Cu2Li (I4/mmm)
functional: DFT-r2SCAN
theoretical density: 6.11 g/cm3
formation energy ΔEcp relative to the most competing phases: 59 meV per atom
crystal binding energy relative to isolated atoms: 3.10 eV atom⁻¹
N(EF): 0.28 per eV per atom

Na4P2O7 (P2_12_12_1)
functional: DFT-r2SCAN
theoretical density: 2.63 g/cm3
formation energy ΔEcp relative to the most competing phases: -17 meV per atom
crystal binding energy relative to isolated atoms: 4.80 eV atom⁻¹
experiment: density 2.53 g/cm³ (298 K)

Pd2Cu3Zn4In (R3m)
functional: DFT-r2SCAN
mean atomic volume: 14.0 Å³/atom

NbHg3OF5 (Cm)
functional: vdW-DF3-opt2
formation enthalpy: -2.07 eV atom⁻¹

PWO (P2/c)
functional: r2SCAN with spin-orbit coupling
r2SCAN spin splitting at the valence band maximum: 0.000 meV
valence-band-edge Rashba constant calculated with r²SCAN: 0.00 eV Å
CB-edge spin splitting Δc from r2SCAN: 0.000 meV
r2SCAN Rashba coefficient αR at the CBM: 0.00 eV Å
valence-band-edge valley splitting calculated with r²SCAN: 0.000 meV

SrBa2I6 (I4/mmm)
functional: r2SCAN+rVV10
total magnetic moment per atom: 0.00 μ_B/atom

MgTl2F4 (I4/mmm)
functional: DFT-r2SCAN
incompressibility: 44 GPa
shear modulus μ: 10 GPa
Young modulus: 27 GPa

B2O3 (Fdd2)
functional: G0W0 with spin-orbit coupling
theoretical band gap: 9.57 eV
experiment: B2O3 (amorphous): optical gap 7.2 eV (UV absorption edge)